Q: What does r²SCAN+rVV10 give for dimethylbis(methylcyclopentadienyl)hafnium adsorbed on a full inhibitor layer of bis(dimethylamino)dimethylsilane (bound by SiMe2(NMe2)2 → SiC4H12N* + C2H6N*; 1.3 per nm²) on clean (110) surface of tungsten (1.48 nm² cell) (remark: not checked against measurements)?
A: The energy change on adsorption of the intact molecule (negative if bound) is -0.70 eV.

Q: What does ωB97M-V//r²SCAN+rVV10 give for HfCl4 adsorbed on a full inhibitor layer of 1,3-dimethylimidazol-2-ylidene (bound by IMe + H* → C5H9N2*; 0.8 per nm²) on amorphous HfO2 with 6.7 OH per nm² (1.19 nm² cell) (remark: not checked against measurements; one patch of a glass that a learned potential made)?
A: The energy change on adsorption of the intact molecule (negative if bound) is -3.44 eV.

Task: estimate the r²SCAN+rVV10 result for MoCl5 adsorbed on bare Cu(100) (1.01 nm² cell).
Answer: energy change on adsorption of the intact molecule (negative if bound) -4.44 eV

Q: What does rev-vdW-DF2//r²SCAN+rVV10 give for H2 adsorbed on a full inhibitor layer of N,N-dimethylaniline (bound by PhNMe2 → C8H10N* + ½ H2; 1.9 per nm²) on clean (0001) surface of ruthenium (1.57 nm² cell) (remark: r2SCAN+rVV10 missed its lab check on layers' densities and losses)?
A: The energy change on adsorption of the intact molecule (negative if bound) is -0.11 eV.

Task: estimate the optB88-vdW//r²SCAN+rVV10 result for Mo(CO)6 adsorbed on a full inhibitor layer of isopropanol (bound by iPrOH → C3H7O* + ½ H2; 5.0 per nm²), less one molecule per cell, on clean TiN(100) surface (1.78 nm² cell) (remark: not checked against measurements).
Answer: energy change on adsorption of the intact molecule (negative if bound) -0.39 eV

Task: estimate the r²SCAN+rVV10 result for HfCl4 adsorbed on a full inhibitor layer of aniline (bound by aniline → C6H6N* + ½ H2; 3.0 per nm²) on bare Rh(111) (0.99 nm² cell) (remark: not checked against measurements; r2SCAN+rVV10's magnetism here may be an artefact).
Answer: energy change on adsorption of the intact molecule (negative if bound) -1.06 eV

Task: estimate the optB88-vdW//r²SCAN+rVV10 result for dicarbonyl(methylcyclopentadienyl)(nitrosyl)molybdenum adsorbed on a full inhibitor layer of acetic acid (bound by AcOH + OH* → C2H3O2* + H2O; 3.4 per nm²) on amorphous SiO₂ surface bearing 4.1 OH groups per nm² (1.45 nm² cell) (remark: not checked against measurements; one patch of a glass that a learned potential made; the slab has a lower form).
Answer: energy change on adsorption of the intact molecule (negative if bound) -0.96 eV

Q: What does r²SCAN+rVV10 give for bis(2,4-dimethylpentadienyl)ruthenium adsorbed on amorphous Al₂O₃ surface bearing 7.2 OH groups per nm² (2.22 nm² cell) (remark: not checked against measurements; one patch of a glass that a learned potential made; the slab has a lower form)?
A: The energy change on adsorption of the intact molecule (negative if bound) is -1.16 eV.